Relaxed structures from a DFT study of these cases:
- an O vacancy with added 2 F near the interface of orthorhombic Hf0.5Zr0.5O2(100) on amorphous Al2O3
- an O vacancy near the interface of orthorhombic Hf0.5Zr0.5O2(100) on amorphous Al2O3

They can include metastable forms and reference structures, such as a clean host or a free molecule. Learned potentials proposed many of the starting structures, and made any amorphous part.

A periodic cell (Al54F2Hf25O180Zr25), relaxed in r2SCAN:
286
Lattice="11.3069 0 0 0.0483 11.343 0 0 0 24.4208" pbc="T T T"
O 7.109 3.962 0.044
O 6.202 1.589 0.081
O 8.617 6.123 0.148
O 3.613 8.179 0.103
O 7.505 8.707 0.117
O 4.489 10.764 0.094
O 1.386 3.409 0.165
O 4.689 4.48 0.21
O 10.078 10.083 0.376
O 8.976 2.176 0.485
O 11.127 6.45 0.507
O 1.823 10.989 0.5
Zr 6.424 11.091 0.939
Zr 4.138 6.386 1.045
Zr 1.911 1.649 1.135
Zr 8.865 4.256 1.141
Zr 11.095 8.321 1.22
Hf 5.542 3.039 1.445
Hf 1.074 5.068 1.411
Hf 9.87 0.618 1.538
Hf 7.541 7.213 1.492
Hf 3.25 9.729 1.455
O 3.791 1.82 1.786
O 8.17 10.947 1.956
O 10.651 4.039 2.062
O 1.543 8.6 2.058
O 5.926 6.159 2.217
O 9.441 7.916 2.404
O 0.41 1.131 2.484
O 2.797 5.634 2.518
O 5.089 10.207 2.458
O 7.31 3.408 2.551
O 6.068 1.211 2.685
O 3.862 7.994 2.715
O 1.631 3.39 2.77
O 8.368 5.67 2.782
O 10.57 10.268 2.851
O 0.377 6.402 3.089
O 7.094 8.542 3.081
O 2.639 10.945 3.101
O 9.392 1.764 3.203
O 4.876 3.929 3.205
Zr 4.348 0.646 3.708
Zr 8.8 9.654 3.696
Zr 11.147 2.888 3.773
Zr 2.113 7.432 3.781
Zr 6.59 5.126 3.854
Hf 7.558 1.846 4.06
Hf 3.072 4.085 4.098
Hf 9.885 6.365 4.059
Hf 5.327 8.661 4.066
Hf 0.8 10.897 4.086
O 3.163 2.023 4.601
O 10.004 4.335 4.649
O 0.947 8.861 4.642
O 7.728 11.125 4.607
O 5.447 6.62 4.681
O 0.139 1.276 5.118
O 2.411 5.824 5.12
O 9.22 8.09 5.073
O 4.683 10.393 5.086
O 6.941 3.531 5.18
O 5.799 1.309 5.348
O 1.307 3.553 5.395
O 8.097 5.824 5.363
O 3.554 8.128 5.363
O 10.365 10.366 5.431
O 8.839 2.019 5.822
O 4.352 4.297 5.82
O 11.128 6.563 5.803
O 6.642 8.859 5.754
O 2.087 11.09 5.808
Zr 1.944 1.789 6.393
Zr 8.756 4.084 6.405
Zr 4.236 6.368 6.391
Zr 11.001 8.63 6.405
Zr 6.516 10.907 6.365
Hf 9.963 0.603 6.725
Hf 5.505 2.885 6.725
Hf 0.974 5.147 6.712
Hf 7.771 7.422 6.673
Hf 3.252 9.706 6.712
O 6.088 6.255 7.232
O 3.79 1.739 7.25
O 10.591 3.998 7.293
O 1.534 8.585 7.295
O 8.313 10.812 7.312
O 0.444 1.104 7.725
O 2.745 5.658 7.706
O 9.513 7.941 7.748
O 5.038 10.213 7.717
O 7.269 3.421 7.763
O 6.166 1.165 8.008
O 1.618 3.389 8.041
O 8.459 5.671 7.981
O 3.914 7.96 7.98
O 10.632 10.184 8.048
O 0.392 6.295 8.445
O 7.144 8.523 8.365
O 9.404 1.791 8.467
O 4.912 3.988 8.479
O 2.668 10.829 8.462
Zr 4.394 0.606 8.998
Zr 11.113 2.866 9.041
Zr 6.638 5.18 9.013
Zr 2.134 7.382 8.998
Zr 8.79 9.67 9.112
Hf 3.112 4.019 9.348
Hf 9.9 6.373 9.339
Hf 5.392 8.601 9.348
Hf 0.808 10.825 9.274
Hf 7.61 1.909 9.396
O 5.403 6.567 9.827
O 3.199 1.985 9.911
O 10.07 4.362 9.993
O 0.989 8.832 9.956
O 7.751 11.245 9.952
O 2.459 5.73 10.241
O 0.187 1.19 10.3
O 4.793 10.375 10.318
O 7.027 3.616 10.366
O 9.381 8.085 10.393
O 8.083 5.906 10.551
O 3.524 8.041 10.616
O 10.296 10.429 10.648
O 5.754 1.384 10.678
O 1.306 3.492 10.708
O 7.016 8.958 10.829
O 8.901 2.027 11.174
O 4.366 4.231 11.222
O 11.15 6.602 11.197
O 2.116 10.953 11.161
Zr 1.884 1.604 11.507
Zr 4.133 6.265 11.638
Zr 6.578 10.909 11.601
Zr 8.645 4.177 11.67
Zr 11.051 8.755 11.654
Hf 0.817 5.053 11.908
Hf 7.887 7.434 11.963
Hf 3.207 9.492 11.999
Hf 10.029 0.615 12.178
Hf 5.362 2.732 12.231
O 5.968 6.783 12.344
F 5.187 9.332 12.321
O 10.471 4.109 12.672
O 2.372 5.918 12.74
O 8.455 10.69 12.712
O 3.425 1.957 12.756
O 1.542 8.505 12.793
O 0.414 1.641 12.933
O 7.121 3.418 12.992
O 8.383 5.73 13.118
O 9.654 8.11 13.137
O 11.215 10.356 13.108
O 6.126 0.956 13.166
O 3.884 7.615 13.455
O 7.33 8.287 13.826
O 9.45 1.943 13.913
O 1.381 3.871 13.914
O 3.056 10.315 13.907
Al 10.985 2.963 13.963
Al 5.644 7.612 13.992
O 4.421 3.762 14.142
Al 2.176 7.128 14.086
Al 8.636 9.528 14.116
Al 2.89 2.874 14.188
Al 1.293 9.916 14.225
F 5.678 10.207 14.161
Al 7.93 2.68 14.362
O 0.332 6.378 14.493
Al 10.184 7.357 14.737
Al 7.746 5.666 14.759
O 5.983 5.973 14.813
Al 6.333 0.308 14.872
Al 4.489 5.11 15.229
Al 4.261 9.961 15.246
O 1.673 8.422 15.3
O 7.85 10.614 15.317
O 8.153 4.085 15.431
Al 0.976 4.949 15.419
O 2.78 5.783 15.375
O 10.064 9.046 15.397
O 6.971 1.808 15.49
O 2.32 2.091 15.554
O 10.835 3.836 15.613
O 5.176 8.368 15.588
O 0.825 10.968 15.649
O 8.923 6.603 15.734
O 4.986 0.107 16.019
Al 1.644 0.923 16.56
Al 11.02 9.971 16.586
Al 9.404 3.923 16.699
O 3.213 9.977 16.669
O 4.45 4.854 16.98
Al 2.216 8.63 16.992
Al 8.206 10.294 17
Al 6.1 8.117 17.079
Al 7.311 1.959 17.186
O 1.176 5.231 17.237
O 9.067 2.279 17.318
O 7.848 8.608 17.338
Al 2.934 5.653 17.493
O 6.656 6.425 17.453
O 9.819 10.865 17.474
Al 4.313 11.082 17.61
Al 8.565 6.867 17.662
O 7.285 0.283 17.788
O 0.427 1.371 17.782
O 3.114 7.374 17.789
O 0.714 9.167 17.814
O 2.777 0.726 17.922
O 6.45 3.192 17.939
Al 5.947 4.831 17.931
O 9.011 5.062 17.99
O 5.365 9.444 17.963
Al 10.072 1.146 18.292
O 10.328 7.157 18.257
Al 0.218 5.865 18.599
O 5.046 0.292 19.111
Al 1.605 1.123 19.215
O 3.114 5.358 19.316
Al 11.339 8.345 19.306
Al 6.891 0.123 19.496
O 1.218 7.018 19.485
Al 5.015 9.248 19.646
O 5.843 4.939 19.69
O 7.985 6.805 19.725
O 10.205 2.156 19.801
O 1.665 2.879 19.758
O 10.855 4.772 19.801
Al 3.065 7.254 19.768
O 5.003 7.498 19.872
O 3.228 9.224 19.855
O 8.819 0.21 19.966
Al 9.042 5.151 19.964
O 0.512 11.194 19.988
O 9.817 8.909 20.142
O 4.443 2.84 20.346
O 8.113 3.721 20.322
Al 3.055 3.896 20.255
Al 6.307 6.461 20.343
O 6.83 1.632 20.405
Al 0.082 3.243 20.437
O 6.455 10.023 20.386
Al 4.398 1.097 20.511
Al 6.272 3.376 20.474
O 2.719 0.576 20.563
Al 8.61 2.006 20.644
Al 10.246 10.593 20.667
Al 2.045 10.252 20.758
O 0.815 8.95 20.974
Al 8.902 7.699 21.149
O 9.312 5.998 21.581
O 3.038 7.179 21.799
O 2.522 4.306 21.946
O 4.986 0.304 22
O 0.22 2.774 22.136
O 6.409 6.258 22.08
O 7.746 8.7 22.055
Al 6.311 10.318 22.127
O 6.223 3.52 22.284
O 8.744 2.07 22.409
O 0.466 6.354 22.435
Al 0.274 8.112 22.41
O 2.773 10.098 22.426
O 10.281 10.578 22.415
Al 2.127 5.911 22.642
O 5.292 8.901 22.55
Al 3.589 8.558 22.8
Al 1.797 2.992 22.922
O 9.874 7.994 22.911
Al 3.618 0.137 23.135
Al 6.584 7.785 23.111
Al 10.057 6.005 23.295
O 2.737 1.615 23.398
Al 7.287 2.491 23.387
Al 10.188 2.473 23.425
Al 6.047 4.98 23.399
Al 8.845 9.585 23.409
O 7.442 10.885 23.381
O 10.035 4.228 23.775
O 0.818 8.941 23.828
Al 0.248 10.682 23.816
O 11.147 1.099 24.23
O 5.917 6.689 24.333
O 2.412 5.84 24.371

A periodic cell (Al54F2Hf25O180Zr25, charge -1, net moment 1 μB), relaxed in r2SCAN:
286
Lattice="11.3069 0 0 0.0483 11.343 0 0 0 24.4208" pbc="T T T"
O 7.105 3.953 -0.001
O 6.172 1.6 0.05
O 1.379 3.396 0.144
O 8.609 6.114 0.149
O 3.606 8.173 0.104
O 7.53 8.684 0.107
O 4.474 10.77 0.073
O 4.687 4.485 0.2
O 10.079 10.068 0.384
O 8.998 2.178 0.517
O 11.121 6.445 0.496
O 1.81 10.98 0.499
Zr 6.417 11.112 0.925
Zr 1.907 1.642 1.122
Zr 8.854 4.247 1.141
Zr 4.14 6.386 1.055
Zr 11.102 8.307 1.233
Hf 5.538 3.049 1.44
Hf 1.07 5.064 1.414
Hf 9.874 0.616 1.547
Hf 7.549 7.213 1.505
Hf 3.253 9.738 1.453
O 3.784 1.827 1.766
O 8.163 10.952 1.944
O 1.554 8.602 2.049
O 10.647 4.048 2.056
O 5.932 6.156 2.207
O 9.441 7.923 2.413
O 0.421 1.14 2.489
O 7.307 3.417 2.534
O 2.793 5.644 2.52
O 5.093 10.222 2.451
O 6.064 1.228 2.67
O 3.873 8.006 2.715
O 1.631 3.403 2.761
O 8.369 5.675 2.787
O 10.575 10.278 2.853
O 0.372 6.427 3.071
O 7.095 8.544 3.093
O 2.647 10.948 3.102
O 9.4 1.765 3.209
O 4.871 3.94 3.191
Zr 4.354 0.657 3.713
Zr 8.804 9.671 3.708
Zr 11.15 2.904 3.776
Zr 2.12 7.448 3.785
Zr 6.585 5.144 3.865
Hf 7.561 1.856 4.06
Hf 3.072 4.101 4.103
Hf 9.882 6.388 4.071
Hf 5.33 8.678 4.083
Hf 0.805 10.916 4.097
O 3.169 2.034 4.599
O 10.006 4.354 4.637
O 0.945 8.879 4.625
O 7.709 11.131 4.595
O 5.436 6.636 4.666
O 0.148 1.3 5.133
O 2.412 5.845 5.113
O 9.219 8.118 5.087
O 4.688 10.416 5.109
O 6.944 3.546 5.164
O 5.804 1.326 5.339
O 1.313 3.573 5.383
O 8.099 5.854 5.366
O 3.56 8.152 5.362
O 10.367 10.396 5.412
O 8.84 2.033 5.806
O 4.358 4.316 5.802
O 11.13 6.586 5.795
O 6.63 8.871 5.785
O 2.078 11.097 5.828
Zr 1.951 1.813 6.411
Zr 8.759 4.102 6.404
Zr 4.235 6.396 6.404
Zr 11.019 8.667 6.404
Zr 6.519 10.93 6.383
Hf 9.992 0.637 6.73
Hf 5.502 2.901 6.725
Hf 0.975 5.17 6.715
Hf 7.781 7.452 6.71
Hf 3.261 9.722 6.748
O 6.099 6.288 7.212
O 3.795 1.735 7.261
O 10.596 3.999 7.269
O 1.552 8.572 7.261
O 8.337 10.822 7.273
O 7.268 3.443 7.738
O 2.744 5.687 7.691
O 0.463 1.153 7.763
O 9.549 7.977 7.766
O 5.071 10.218 7.781
O 6.159 1.177 7.996
O 1.638 3.414 8.014
O 8.473 5.703 7.969
O 3.916 7.982 7.982
O 10.688 10.245 8.011
O 9.391 1.798 8.449
O 4.911 4.035 8.435
O 0.381 6.287 8.448
O 7.184 8.527 8.447
O 2.698 10.809 8.496
Zr 4.395 0.609 9.036
Zr 11.119 2.887 9.035
Zr 6.648 5.203 8.995
Zr 2.121 7.421 9.005
Zr 8.908 9.72 9.062
Hf 3.123 4.045 9.335
Hf 7.603 1.904 9.395
Hf 9.898 6.392 9.371
Hf 5.395 8.638 9.389
Hf 0.837 10.897 9.382
O 5.385 6.587 9.786
O 3.298 2.048 9.925
O 0.934 8.818 9.918
O 7.734 11.187 9.902
O 10.019 4.363 9.954
O 2.449 5.76 10.224
O 7.003 3.641 10.312
O 11.259 1.242 10.409
O 9.313 8.12 10.437
O 8.067 5.92 10.537
O 4.731 10.382 10.495
O 1.286 3.512 10.646
O 3.524 8.105 10.626
O 10.29 10.412 10.616
O 5.791 1.381 10.665
O 6.763 8.914 11.02
O 8.764 2.03 11.177
O 4.364 4.251 11.179
O 11.125 6.606 11.206
O 2.022 10.861 11.264
Zr 1.819 1.587 11.418
Zr 4.167 6.299 11.573
Zr 6.593 10.937 11.614
Zr 8.593 4.171 11.659
Zr 11.065 8.766 11.68
Hf 0.841 5.059 11.897
Hf 7.917 7.437 11.971
Hf 10.016 0.668 12.139
Hf 3.301 9.538 12.093
Hf 5.282 2.735 12.197
O 5.996 6.712 12.322
O 10.452 4.123 12.593
O 3.381 1.959 12.72
O 2.455 5.888 12.718
O 8.406 10.706 12.683
O 1.536 8.485 12.825
O 0.356 1.65 12.951
O 7.048 3.404 12.961
F 5.213 9.865 12.99
O 11.136 10.427 13.04
O 8.38 5.738 13.094
O 5.992 0.9 13.186
O 9.696 8.19 13.229
O 3.951 7.706 13.266
O 1.341 3.901 13.8
O 7.315 8.257 13.807
O 9.365 2.027 13.901
Al 10.934 3 13.909
Al 5.655 7.592 13.927
Al 2.199 7.124 13.99
O 2.874 10.295 13.999
Al 2.861 2.942 14.099
O 4.46 3.732 14.072
Al 8.5 9.583 14.106
Al 1.095 10.082 14.227
Al 7.842 2.748 14.375
O 0.477 6.413 14.483
Al 7.832 5.816 14.76
O 6.006 6.002 14.811
Al 6.152 0.384 14.861
Al 10.434 7.651 14.86
Al 4.569 5.028 15.218
O 7.485 10.6 15.227
O 0.47 8.785 15.299
Al 3.896 9.637 15.332
O 8.108 4.182 15.414
Al 1.029 4.936 15.381
O 2.843 5.594 15.387
F 2.789 8.087 15.352
O 6.834 1.874 15.508
O 5.292 8.488 15.457
O 2.334 2.387 15.601
O 10.832 3.888 15.556
O 9.551 9.404 15.579
O 0.796 11.228 15.648
O 9.082 6.706 15.736
O 4.82 11.235 15.777
Al 1.65 1.142 16.516
Al 11.119 9.966 16.52
Al 9.401 4.014 16.628
O 3.058 9.962 16.839
Al 8.373 10.264 16.782
O 4.546 4.827 16.98
Al 6.175 8.18 16.979
Al 7.338 1.961 17.185
O 9.087 2.345 17.19
O 1.187 5.227 17.226
Al 2.971 5.6 17.402
O 6.701 6.473 17.393
O 7.856 8.66 17.403
O 9.925 10.948 17.49
Al 4.288 11.121 17.495
Al 8.594 6.924 17.645
O 7.399 0.265 17.722
O 2.827 0.859 17.835
O 0.503 1.556 17.803
Al 6.044 4.859 17.902
O 3.195 7.275 17.902
Al 2.4 8.815 17.894
O 5.297 9.39 17.883
O 6.517 3.194 18.011
O 8.969 5.088 17.972
O 0.691 9.241 17.99
Al 10.143 1.251 18.114
O 10.343 7.133 18.306
Al 0.247 5.835 18.595
O 5.095 0.292 18.962
Al 1.668 1.127 19.191
O 3.098 5.237 19.308
Al 6.942 0.048 19.422
Al 11.3 8.31 19.364
O 1.239 6.995 19.502
Al 4.97 9.218 19.557
O 3.099 9.256 19.594
O 10.117 2.056 19.743
O 5.863 4.986 19.657
O 7.969 6.824 19.734
O 1.64 2.817 19.844
O 10.84 4.704 19.753
Al 3.096 7.005 19.823
Al 9.029 5.136 19.941
O 4.94 7.508 19.963
O 0.545 11.245 20.046
O 8.682 0.106 20.174
O 9.816 8.904 20.182
O 6.76 1.603 20.336
O 4.451 2.82 20.294
O 8.118 3.686 20.316
Al 3.033 3.817 20.286
O 6.366 9.987 20.327
Al 4.521 1.073 20.427
Al 11.313 3.152 20.4
Al 6.27 3.38 20.377
Al 6.306 6.49 20.353
O 2.828 0.516 20.467
Al 8.545 1.93 20.646
Al 2.016 10.271 20.738
Al 10.231 10.611 20.67
O 0.831 8.934 20.983
Al 8.888 7.695 21.155
O 9.323 5.988 21.557
O 3.046 7.128 21.794
O 5.032 0.29 21.963
O 2.499 4.275 21.962
O 7.733 8.732 22.038
O 0.147 2.735 22.115
O 6.436 6.272 22.082
Al 6.35 10.275 22.084
O 6.177 3.546 22.219
O 2.834 10.058 22.345
O 8.683 2.06 22.416
O 0.461 6.356 22.431
Al 0.257 8.116 22.418
O 10.308 10.561 22.424
O 5.302 8.89 22.567
Al 2.107 5.878 22.662
Al 3.608 8.522 22.803
Al 1.736 2.946 22.895
O 9.853 7.982 22.907
Al 3.651 0.127 23.073
Al 6.598 7.788 23.127
O 2.698 1.569 23.336
Al 7.197 2.509 23.315
Al 10.046 5.992 23.291
Al 10.137 2.457 23.432
Al 6.036 4.99 23.382
Al 8.851 9.59 23.416
O 7.434 10.87 23.386
O 10.021 4.219 23.765
O 0.824 8.934 23.828
Al 0.244 10.675 23.828
O 11.136 1.092 24.23
O 5.904 6.689 24.326
O 2.407 5.838 24.38

A periodic cell (Al54F2Hf25O180Zr25, charge -2), relaxed in r2SCAN:
286
Lattice="11.3069 0 0 0.0483 11.343 0 0 0 24.4208" pbc="T T T"
O 6.168 1.606 0.047
O 1.379 3.4 0.138
O 8.607 6.116 0.141
O 3.602 8.176 0.099
O 7.533 8.681 0.099
O 4.473 10.772 0.067
O 4.683 4.488 0.195
O 10.076 10.07 0.377
O 8.988 2.179 0.505
O 11.119 6.449 0.487
O 1.813 10.986 0.482
Zr 6.41 11.122 0.934
Zr 1.907 1.646 1.119
Zr 8.853 4.248 1.143
Zr 4.138 6.391 1.059
Zr 11.099 8.309 1.236
Hf 5.534 3.054 1.441
Hf 1.068 5.066 1.414
Hf 9.868 0.619 1.544
Hf 7.551 7.215 1.506
Hf 3.253 9.741 1.452
O 3.783 1.832 1.753
O 8.158 10.952 1.944
O 10.648 4.044 2.044
O 1.552 8.61 2.047
O 5.936 6.147 2.196
O 9.439 7.923 2.404
O 5.093 10.222 2.44
O 0.416 1.137 2.47
O 7.307 3.415 2.528
O 2.793 5.641 2.512
O 6.061 1.226 2.668
O 3.872 8.008 2.708
O 1.629 3.4 2.758
O 8.372 5.673 2.776
O 10.571 10.275 2.841
O 0.373 6.432 3.055
O 7.094 8.545 3.085
O 2.641 10.955 3.087
O 9.393 1.764 3.198
O 4.87 3.94 3.187
Zr 4.355 0.651 3.721
Zr 8.806 9.67 3.714
Zr 11.155 2.89 3.78
Zr 2.116 7.454 3.789
Zr 6.59 5.134 3.866
Hf 7.56 1.848 4.071
Hf 3.072 4.093 4.107
Hf 9.892 6.373 4.07
Hf 5.334 8.674 4.088
Hf 0.801 10.911 4.09
O 3.172 2.026 4.594
O 10.02 4.341 4.627
O 0.944 8.883 4.63
O 7.705 11.124 4.611
O 5.443 6.634 4.652
O 0.142 1.287 5.106
O 2.41 5.84 5.096
O 9.216 8.101 5.071
O 4.683 10.408 5.09
O 6.941 3.535 5.155
O 5.794 1.32 5.342
O 8.115 5.822 5.345
O 3.556 8.143 5.348
O 1.325 3.56 5.391
O 10.331 10.385 5.394
O 8.835 2.013 5.799
O 4.347 4.299 5.802
O 11.131 6.578 5.783
O 6.633 8.866 5.785
O 2.082 11.104 5.806
Zr 1.965 1.804 6.425
Zr 8.769 4.08 6.416
Zr 4.235 6.385 6.402
Zr 10.976 8.668 6.429
Zr 6.508 10.93 6.403
Hf 9.981 0.606 6.747
Hf 5.501 2.896 6.744
Hf 0.974 5.167 6.713
Hf 7.784 7.409 6.683
Hf 3.22 9.709 6.73
O 6.101 6.199 7.16
O 3.807 1.73 7.294
O 10.614 4.003 7.26
O 1.532 8.582 7.269
O 8.291 10.828 7.356
O 0.455 1.133 7.693
O 7.267 3.454 7.723
O 2.746 5.678 7.666
O 4.999 10.202 7.731
O 9.51 7.967 7.756
O 6.217 1.189 7.986
O 1.632 3.4 8.048
O 8.494 5.683 7.959
O 3.925 7.97 7.964
O 10.652 10.217 7.971
O 9.411 1.863 8.411
O 0.398 6.309 8.419
O 7.117 8.343 8.41
O 4.912 4.003 8.469
O 2.682 10.796 8.5
Zr 6.65 5.24 8.986
Zr 2.158 7.376 8.994
Zr 4.487 0.537 9.065
Zr 11.111 2.901 9.057
Zr 8.542 9.699 9.188
Hf 9.919 6.455 9.347
Hf 0.789 10.769 9.259
Hf 7.647 1.96 9.401
Hf 3.134 3.949 9.38
Hf 5.383 8.729 9.377
O 5.388 6.588 9.784
O 0.966 8.78 9.902
O 3.236 1.94 9.983
O 10.119 4.456 9.957
O 0.198 1.184 10.22
O 2.481 5.708 10.206
O 8.132 0.123 10.262
O 7.083 3.682 10.284
O 8.098 5.971 10.524
O 9.368 8.14 10.455
O 5.812 1.437 10.626
O 3.516 8.079 10.625
O 4.601 10.368 10.647
O 10.4 10.4 10.624
O 1.308 3.474 10.706
O 6.976 8.981 10.918
O 9.043 2.255 11.119
O 4.391 4.219 11.202
O 11.172 6.638 11.19
O 2.029 10.867 11.265
Zr 1.822 1.533 11.517
Zr 6.56 10.929 11.493
Zr 8.647 4.233 11.638
Zr 4.194 6.291 11.555
Zr 11.105 8.778 11.679
Hf 0.845 5.065 11.876
Hf 9.907 0.581 12.008
Hf 7.986 7.46 11.983
Hf 3.313 9.512 12.106
Hf 5.274 2.699 12.241
O 6.014 6.872 12.264
O 10.46 4.225 12.64
O 2.456 5.878 12.705
O 8.414 10.727 12.734
O 0.283 1.685 12.845
O 3.326 1.983 12.799
O 7.05 3.383 12.918
O 1.535 8.499 12.862
F 5.303 9.7 13
O 11.14 10.471 13.049
O 8.359 5.758 13.101
O 5.898 0.858 13.154
O 9.737 8.205 13.24
O 3.932 7.672 13.277
O 1.327 3.895 13.819
O 9.341 2.074 13.926
Al 10.892 3.012 13.878
Al 5.663 7.692 13.885
O 7.381 8.23 13.865
Al 2.217 7.11 13.994
O 2.895 10.318 13.997
O 4.478 3.759 14.093
Al 8.511 9.607 14.13
Al 2.864 3.012 14.158
Al 1.1 10.095 14.218
Al 7.835 2.806 14.371
O 0.491 6.435 14.511
Al 6.145 0.386 14.831
Al 7.814 5.9 14.759
O 5.99 6.067 14.763
Al 10.459 7.67 14.866
Al 4.581 5.089 15.202
O 7.469 10.605 15.246
O 0.478 8.819 15.317
Al 3.892 9.659 15.34
O 8.058 4.244 15.418
Al 1.006 4.938 15.382
O 2.841 5.607 15.377
F 2.791 8.105 15.357
O 6.824 1.886 15.473
O 5.295 8.528 15.453
O 10.806 3.911 15.555
O 9.56 9.441 15.598
O 0.816 11.261 15.647
O 2.345 2.457 15.664
O 9.103 6.731 15.749
O 4.818 11.261 15.78
Al 1.653 1.178 16.525
Al 11.124 10.004 16.52
Al 9.372 4.052 16.609
O 3.059 9.98 16.847
Al 8.375 10.289 16.788
O 4.559 4.873 16.965
Al 6.184 8.21 16.964
Al 7.324 1.975 17.155
O 9.07 2.377 17.175
O 1.189 5.235 17.226
Al 2.972 5.614 17.39
O 6.71 6.498 17.368
O 7.862 8.684 17.413
O 9.928 10.983 17.496
Al 4.288 11.141 17.495
Al 8.6 6.947 17.639
O 7.399 0.29 17.723
O 2.822 0.872 17.843
O 0.5 1.582 17.809
Al 6.059 4.878 17.884
O 3.187 7.288 17.899
Al 2.394 8.828 17.891
O 5.3 9.405 17.883
O 6.504 3.206 17.986
O 8.952 5.108 17.974
O 0.687 9.262 17.996
Al 10.134 1.293 18.095
O 10.345 7.141 18.312
Al 0.25 5.844 18.593
O 5.092 0.311 18.96
Al 1.662 1.137 19.196
O 3.099 5.247 19.301
Al 6.935 0.065 19.42
Al 11.3 8.322 19.364
O 1.238 7.003 19.502
O 5.87 4.999 19.641
Al 4.968 9.225 19.553
O 3.097 9.265 19.593
O 10.106 2.068 19.736
O 10.835 4.712 19.745
O 7.965 6.842 19.731
O 1.636 2.828 19.846
Al 3.094 7.014 19.818
Al 9.024 5.149 19.931
O 4.937 7.516 19.958
O 0.544 11.257 20.053
O 8.669 0.117 20.183
O 9.814 8.918 20.177
O 6.751 1.62 20.333
O 4.447 2.835 20.295
O 8.113 3.698 20.309
Al 3.028 3.829 20.283
Al 6.305 6.501 20.35
O 6.358 10.002 20.325
Al 4.519 1.086 20.43
Al 11.306 3.161 20.396
Al 6.265 3.396 20.378
O 2.827 0.526 20.468
Al 8.535 1.941 20.642
Al 2.015 10.279 20.737
Al 10.223 10.626 20.667
O 0.831 8.941 20.981
Al 8.888 7.706 21.152
O 9.321 5.996 21.548
O 3.045 7.134 21.79
O 5.029 0.299 21.962
O 2.494 4.284 21.959
O 7.729 8.739 22.031
O 0.143 2.741 22.109
O 6.434 6.277 22.077
Al 6.348 10.283 22.084
O 6.177 3.555 22.219
O 2.834 10.062 22.34
O 8.678 2.07 22.409
O 0.459 6.362 22.423
Al 0.254 8.121 22.415
O 10.305 10.568 22.419
O 5.301 8.894 22.561
Al 2.105 5.886 22.661
Al 3.608 8.527 22.802
Al 1.732 2.953 22.89
O 9.849 7.989 22.896
Al 3.647 0.132 23.073
Al 6.597 7.793 23.124
O 2.697 1.577 23.324
Al 7.198 2.517 23.32
Al 10.043 5.996 23.289
Al 10.133 2.461 23.428
Al 6.032 4.997 23.385
Al 8.846 9.595 23.414
O 7.433 10.874 23.385
O 10.017 4.222 23.756
O 0.82 8.938 23.824
Al 0.241 10.679 23.826
O 11.13 1.097 24.221
O 5.897 6.695 24.318
O 7.104 3.961 24.418
O 2.405 5.843 24.377
